r2SCAN meta-GGA gives HfZr2VN4 (Pmm2, orthorhombic) (FM spin arrangement) a magnetization M of 0.27 Bohr magnetons per atom. SevenNet-0 (machine-learned potential) gives TiTaNbCo9 (Amm2, orthorhombic) (uniaxial strain ε = +2% along [100]) a mean atomic volume of 12.0 Å³ per atom. DFT (PBEsol) predicts that FePtNi6 (Pmm2) (+1.5% biaxial strain in the (001) plane) has a distance from iron to the furthest atom in its first coordination sphere of 2.555 Å and a lattice strain perpendicular to the (001) planes of -1.341 %. r2SCAN+rVV10 predicts that ordered In0.5Ga0.5Se (P3m1, trigonal) (uniaxial strain ε = -3% along [11-20]) has an electron effective mass m* of 0.12 m0. DFT (PBE) predicts that Cs4BiSbCl12 (P-3m1) (remark: doubtful: the gap is so narrow that the bands may be inverted) has a hole effective mass m_h* harmonically averaged over directions of 3.103 m0. DFT (PBEsol) predicts that SiGe (R-3m) (+3% uniaxial strain along [11-20]) has a mean atomic volume of 21.8 Å³ per atom. r2SCAN meta-GGA predicts that ilmenite-type manganese metagermanate (R-3, rhombohedral) (uniaxial strain ε = -2.4% along [0001]) has a ⟨ε_⊥⟩ of 0.560 %. DFT (PBEsol) gives K2NiF4-type SRO214 a density of states within about 0.4 eV of the Fermi energy of 0.458 states/eV per atom. r2SCAN meta-GGA predicts that AgFeGe2O6 (C222, orthorhombic) has a magnetization M of 0.00 Bohr magnetons per atom. DFT (PBE) predicts that Y2Sc2GaN5 (R3m, rhombohedral) has an electron effective mass m* of 0.29 m0. DFT (PBEsol) gives La2ScGaO6 (P4/mmm, tetragonal) a crystal density of 6.580 g/cc, an average nearest-neighbour interatomic distance of 2.107 Å, a length of lattice vector a of 3.971 Å, a c-axis length of 7.818 Å and a Ga-site bond length averaged over the 6 nearest neighbours of 1.950 Å. DFT (PBE) predicts that GeNbCSn (P3m1, trigonal) has a density of states within about 0.2 eV of the Fermi energy of 0.667 states/eV per atom and an avg. Fermi velocity v_F of 3.764 10⁵ m/s.